Simulation summary

Compound	Space group	System	Theory	Remark	Result
amorphous multicomponent oxide with In, Ga and Zn cations in a mole ratio of 4:2:3	-	In atom (bonded to 5 O; 3.13 Å from the defect) at interstitial H (charge -1; as H on metal; nearest metals Zn at 1.6 Å, In at 1.9 Å, In at 2.4 Å, In at 3.1 Å and In at 3.2 Å)	r2SCAN meta-GGA	not checked against measurements; a learned potential made the glass; usually not the lowest form at this charge; includes a lasting rearrangement of the glass; without the cell's charged background, about 0.2 eV higher per unit of positive charge; with the core hole its sign may differ	initial-state In 1s binding energy relative to the average for indium in the defect-free film 0.24 eV; initial-state contribution to the In 1s binding energy shift, referenced to the same atom with no defect present 0.04 eV
wurtzite AlN with Sc on 45.8% of the cation sites	-	stress-free, one quasi-random Al26Sc22N48 cell, single domain	r2SCAN meta-GGA	uncertain, as one strain is very soft	31 component of the piezoelectric strain tensor d -19.1 pm/V; 15 component of the piezoelectric strain tensor d -1.6 pm/V
Ga₂O₃ in the amorphous phase	-	O atom (bonded to 4 Ga at 1.87 to 2.24 Å), defect-free quenched configuration #2	LAK on r2SCAN geometries	such values missed their lab check; a learned potential made the glass	¹⁷O QCC (C_Q) 2.64 MHz
loss of O⁻ from gaseous TaO₂I⁻ to give TaOI	-	-	ωB97M-V//ωB97X-D3(BJ)	not checked against measurements; a ground state's spin is unsure	energy change on dissociation at 0 K 8.29 eV
HfO₂	No. 29	hydrogen dopant on an oxygen site (H_O), at the 4a Wyckoff position with 4 Hf + 3 O neighbours, average distance 2.33 Å	r2SCAN meta-GGA	-	Q_Bader(H), q = +1 -0.64 e; Q_Bader(H), q = -1 -0.76 e
gaseous SiH3(OH)	-	name: silanol	ωB97M-V//ωB97X-D3(BJ)	not checked against measurements	IP_vert 11.46 eV; adiabatic IP 10.83 eV
gaseous AlMe2(AsH3)	-	name: (arsine)dimethylaluminium	ωB97X-D3(BJ)	-	Al partial atomic charge (Hirshfeld) 0.22 e; charge per CH3 ligand (Hirshfeld) -0.22 e; Hirshfeld charge on the arsine ligand 0.22 e; spin population (Hirshfeld) of the aluminum atom 0.71; sum of Hirshfeld atomic spin populations within each CH3 ligand 0.07; Hirshfeld spin population on the arsine ligand 0.15
gas-phase electron-impact dissociative ionization e + B(GeH₃)Cl₂ → B(GeH₃)Cl⁺ + Cl + 2e	-	-	ωB97M-V//ωB97X-D3(BJ)	not checked against measurements	thermodynamic threshold (T = 0 K) 11.85 eV